CsVN2 (Fd-3m, no. 227), zirconium substituting for vanadium, 1 of 8 replaced; PBEsol; theoretical widest gap near the Fermi level: 0.769 eV; theoretical gap between filled and empty levels: 0.000 eV
Pd6CuGa (P4/mmm, no. 123), neutral copper vacancy, 32-atom host supercell; r²SCAN; density of states within about 0.4 eV of the Fermi level: 0.880 states/eV per atom
BaAu2O2 (I41/amd), neutral H interstitial, 30-atom cell, from the pure elements; LDA (remark: doubtful: it includes the strain energy of another functional's geometry); formation energy: 0.05 eV
Si2GeN4 (P21/m); rSCAN; theoretical smallest direct gap: 4.378 eV
Sr2Ag4ZnAl3 (P-4m2, no. 115), germanium substituting for aluminum (4-fold site), 1 of 12 replaced; r2SCAN+D3(BJ)-ATM+SOC (remark: doubtful: it includes the strain energy of another functional's geometry); substitution energy: -0.24 eV
(10-10)-oriented Mg4Au3As surface (R-3m, no. 166), 5.3 Å slab; HSE06; work function: 4.15 eV
KNa3Cu4S4 (C2/m, no. 12); HSE06; theoretical band gap: 1.42 eV
ordered WS1.5Se0.5 (P1, no. 1), tellurium substituting for sulfur (site 2 of 3), 1 of 18 replaced; r2SCAN+D3(BJ); substitution energy: 1.53 eV
AgAlO2 (P63/mmc), Ge substituting for Ag, 1 in 8; r²SCAN; lattice constant a: 2.869 Å; lattice constant c: 12.30 Å; mean distance from the doped site to its 2 nearest neighbours: 2.128 Å; change in volume per atom: -0.412 %
Sc2Pt10SbAs (I4/mmm, no. 139); r²SCAN (remark: doubtful: the average over energy may be far from the value at the Fermi level itself, and can even change the other way); density of states within about 0.4 eV of the Fermi level: 0.218 states/eV per atom
(100)-oriented MgHg2Zn2Te5 surface (Imm2, no. 44), 8.9 Å slab; HISS; ionization energy: 5.77 eV
La3AgSnS7 (P63), P substituting for S (site 2 of 3), 1 in 14; PBEsol (remark: doubtful); net spin moment of the cell: 0.500 μB; largest spin moment on one atom: 0.180 μB
Y2ScH3I6 (Cm); rVV10; hole mass (harmonic mean over directions): 1.647 m_e; shear modulus (Hill average): 16.25 GPa; Young's modulus (Hill average): 41.22 GPa; highest zone-centre vibration of the computed cell: 941.2 cm⁻¹; energy of mixing from ScHI2 and YHI2 in the R3m structure: 6.354 meV/atom; Poisson's ratio (Hill average): 0.269
Rh2CuGe (Fm-3m, no. 225), neutral germanium vacancy, 32-atom host supercell; PBEsol; density of states within about 0.4 eV of the Fermi level: 0.823 states/eV per atom
AgCuHgSnTe4 (I-4, no. 82), neutral mercury on the copper site, 32-atom cell, μ_i = μ_i(pure element); r²SCAN (remark: doubtful); formation energy: 0.26 eV
(100)-oriented Cs2MoOBr5 surface (I4mm, no. 107), 7.5 Å slab; HSE06; theoretical band gap: 2.67 eV